Simulation summary

Crystal  Case  Theory  Remark  Initial-state O 1s binding-energy shift (relative to its element's mean in the defect-free film) [eV]  Initial-state O 1s binding-energy shift (relative to the same atom without the defect) [eV]
melt-quenched amorphous InGaZnO₄ (quench rate 270 K/ps)  O atom (bonded to 1 In, 1 Ga and 1 Zn; to 2 In, 1 Ga and 1 Zn without the defect; 1.81 Å from the defect) at interstitial H (charge -1; as a hydroxyl; nearest metals Ga at 2.4 Å, In at 2.5 Å, Zn at 2.5 Å, In at 2.8 Å and In at 2.8 Å)  r2SCAN  not checked against measurements; a learned potential made the glass; metals trap two of the electrons, and in HSE06 such forms are almost never as stable as charge +1; includes a lasting rearrangement of the glass; without the cell's charged background, about 0.2 eV higher per unit of positive charge; with the core hole its sign may differ  -0.18  -0.56